Computed values

Compound & Symmetry & Theory & Result \\
\hline
orthorhombic ZrRhPtAu & Pmmm & r²SCAN & unscreened Drude plasma energy 2.51 eV; minimum unscreened plasma energy over polarizations 2.31 eV; energy of the lowest plasmon mode 12.85 eV; absorptance averaged over the solar spectrum in the opaque limit 42 %; T_vis of a 10 nm film 9 %; width of the hyperbolic frequency range 0.00 eV \\
orthorhombic ordered SrGa1.5Al0.5 & Fmmm & r²SCAN & unscreened Drude plasma energy 3.73 eV; minimum unscreened plasma energy over polarizations 2.65 eV; energy of the lowest plasmon mode 11.65 eV; LSPR quality factor −ε′/ε″ (λ = 633 nm) 0.23; absorptance averaged over the solar spectrum in the opaque limit 52 %; T_vis of a 10 nm film 46 % \\
monoclinic La4IrPtSe2 & P2/m & r2SCAN+rVV10 & unscreened Drude plasma energy 3.08 eV; minimum unscreened plasma energy over polarizations 2.60 eV; energy of the lowest plasmon mode 11.18 eV; absorptance averaged over the solar spectrum in the opaque limit 62 %; T_vis of a 10 nm film 61 %; width of the hyperbolic frequency range 0.00 eV \\
tetragonal MgNi5P & P4/mmm & r²SCAN & unscreened Drude plasma energy 3.42 eV; minimum unscreened plasma energy over polarizations 3.30 eV; energy of the lowest plasmon mode 17.25 eV; LSPR quality factor −ε′/ε″ (λ = 633 nm) 0.42; absorptance averaged over the solar spectrum in the opaque limit 38 %; T_vis of a 10 nm film 23 % \\
orthorhombic Sr2MgIr2 & Immm & r²SCAN & unscreened Drude plasma energy 3.81 eV; minimum unscreened plasma energy over polarizations 2.71 eV; energy of the lowest plasmon mode 8.04 eV; absorptance averaged over the solar spectrum in the opaque limit 51 %; T_vis of a 10 nm film 36 %; width of the hyperbolic frequency range 0.00 eV \\
CrFe4Pd & F-43m & r²SCAN & unscreened Drude plasma energy 4.20 eV; energy of the lowest plasmon mode 9.61 eV; LSPR quality factor −ε′/ε″ (λ = 633 nm) 0.10; absorptance averaged over the solar spectrum in the opaque limit 38 %; T_vis of a 10 nm film 20 %; ⟨ε_2^inter⟩ (800–2500 nm) 48 \\
Pd7AgAs2 & I4/mmm & r²SCAN & unscreened Drude plasma energy 4.36 eV; minimum unscreened plasma energy over polarizations 4.03 eV; LSPR quality factor −ε′/ε″ (λ = 633 nm) 0.24; absorptance averaged over the solar spectrum in the opaque limit 37 %; T_vis of a 10 nm film 30 %; width of the hyperbolic frequency range 0.00 eV \\
tetragonal Zr2Cu2Ga & P4/mbm & r²SCAN & unscreened Drude plasma energy 3.00 eV; minimum unscreened plasma energy over polarizations 2.33 eV; energy of the lowest plasmon mode 15.46 eV; absorptance averaged over the solar spectrum in the opaque limit 41 %; T_vis of a 10 nm film 21 %; width of the hyperbolic frequency range 0.00 eV \\
tetragonal La3AuIn2 & P4/mmm & r²SCAN & unscreened Drude plasma energy 3.80 eV; minimum unscreened plasma energy over polarizations 3.70 eV; energy of the lowest plasmon mode 11.51 eV; LSPR quality factor −ε′/ε″ (λ = 633 nm) 0.27; absorptance averaged over the solar spectrum in the opaque limit 39 %; T_vis of a 10 nm film 25 % \\
orthorhombic La3Zn9Ga2 & Immm & r²SCAN & unscreened Drude plasma energy 3.43 eV; minimum unscreened plasma energy over polarizations 2.81 eV; energy of the lowest plasmon mode 12.82 eV; LSPR quality factor −ε′/ε″ (λ = 633 nm) 0.29; absorptance averaged over the solar spectrum in the opaque limit 34 %; T_vis of a 10 nm film 19 % \\
orthorhombic La5NiGa2 & Pbam & r²SCAN & unscreened Drude plasma energy 1.89 eV; minimum unscreened plasma energy over polarizations 1.57 eV; energy of the lowest plasmon mode 11.85 eV; LSPR quality factor −ε′/ε″ (λ = 633 nm) 0.21; absorptance averaged over the solar spectrum in the opaque limit 39 %; T_vis of a 10 nm film 23 % \\
YPt2Zn & Pnma & r²SCAN & unscreened Drude plasma energy 3.92 eV; minimum unscreened plasma energy over polarizations 3.21 eV; energy of the lowest plasmon mode 12.72 eV; absorptance averaged over the solar spectrum in the opaque limit 43 %; T_vis of a 10 nm film 22 %; width of the hyperbolic frequency range 0.00 eV \\
La2Ni3Si2 & P21/c & r²SCAN & unscreened Drude plasma energy 1.77 eV; minimum unscreened plasma energy over polarizations 1.55 eV; energy of the lowest plasmon mode 13.77 eV; absorptance averaged over the solar spectrum in the opaque limit 44 %; T_vis of a 10 nm film 26 %; width of the hyperbolic frequency range 0.00 eV \\
cubic ordered Mo3Ge0.5Si0.5 & Pm-3 & r²SCAN & unscreened Drude plasma energy 5.80 eV; energy of the lowest plasmon mode 22.47 eV; absorptance averaged over the solar spectrum in the opaque limit 38 %; T_vis of a 10 nm film 13 %; ⟨ε_2^inter⟩ (800–2500 nm) 38 \\
rhombohedral Ba2PtGa & R3m & r2SCAN+rVV10 & unscreened Drude plasma energy 2.65 eV; minimum unscreened plasma energy over polarizations 1.62 eV; energy of the lowest plasmon mode 6.43 eV; LSPR quality factor −ε′/ε″ (λ = 633 nm) 0.65; absorptance averaged over the solar spectrum in the opaque limit 46 %; T_vis of a 10 nm film 48 % \\
La2ScRh4Ga3 & P-4m2 & r²SCAN & unscreened Drude plasma energy 3.11 eV; minimum unscreened plasma energy over polarizations 3.00 eV; energy of the lowest plasmon mode 13.00 eV; absorptance averaged over the solar spectrum in the opaque limit 45 %; T_vis of a 10 nm film 23 %; width of the hyperbolic frequency range 0.00 eV \\
monoclinic Sc2MgHfAs4 & P2/m & r²SCAN & unscreened Drude plasma energy 2.18 eV; minimum unscreened plasma energy over polarizations 2.12 eV; energy of the lowest plasmon mode 17.69 eV; absorptance averaged over the solar spectrum in the opaque limit 57 %; T_vis of a 10 nm film 28 %; width of the hyperbolic frequency range 0.00 eV \\
cubic Ni4PtIn & F-43m & r²SCAN & unscreened Drude plasma energy 4.87 eV; LSPR quality factor −ε′/ε″ (λ = 633 nm) 0.43; absorptance averaged over the solar spectrum in the opaque limit 33 %; T_vis of a 10 nm film 23 %; ⟨ε_2^inter⟩ (800–2500 nm) 43 \\
tetragonal LuFe4Al8 & I4/mmm & r²SCAN & unscreened Drude plasma energy 4.01 eV; minimum unscreened plasma energy over polarizations 3.00 eV; energy of the lowest plasmon mode 17.88 eV; absorptance averaged over the solar spectrum in the opaque limit 43 %; T_vis of a 10 nm film 29 %; width of the hyperbolic frequency range 0.00 eV \\
tetragonal Sc3Au2Zn & P4/mmm & r²SCAN & unscreened Drude plasma energy 4.77 eV; minimum unscreened plasma energy over polarizations 4.51 eV; energy of the lowest plasmon mode 12.36 eV; LSPR quality factor −ε′/ε″ (λ = 633 nm) 0.25; absorptance averaged over the solar spectrum in the opaque limit 44 %; T_vis of a 10 nm film 47 % \\
ScHfZrCu & P4mm & r²SCAN & unscreened Drude plasma energy 3.21 eV; minimum unscreened plasma energy over polarizations 2.69 eV; energy of the lowest plasmon mode 14.91 eV; LSPR quality factor −ε′/ε″ (λ = 633 nm) 0.18; absorptance averaged over the solar spectrum in the opaque limit 41 %; T_vis of a 10 nm film 29 % \\
La8RhCu2 & C2/m & r²SCAN & unscreened Drude plasma energy 2.55 eV; minimum unscreened plasma energy over polarizations 2.27 eV; energy of the lowest plasmon mode 10.73 eV; LSPR quality factor −ε′/ε″ (λ = 633 nm) 0.43; absorptance averaged over the solar spectrum in the opaque limit 35 %; T_vis of a 10 nm film 22 % \\
tetragonal Ca2Pd4Ge3Si & P-4m2 & r²SCAN & unscreened Drude plasma energy 5.36 eV; minimum unscreened plasma energy over polarizations 3.69 eV; energy of the lowest plasmon mode 13.15 eV; LSPR quality factor −ε′/ε″ (λ = 633 nm) 1.1; absorptance averaged over the solar spectrum in the opaque limit 30 %; T_vis of a 10 nm film 42 % \\
tetragonal RuO2F2 & P4_12_12 & r²SCAN & unscreened Drude plasma energy 1.72 eV; minimum unscreened plasma energy over polarizations 1.17 eV; energy of the lowest plasmon mode 4.28 eV; transparency window width above the plasmon energy 0.00 eV; absorptance averaged over the solar spectrum in the opaque limit 50 %; T_vis of a 10 nm film 52 % \\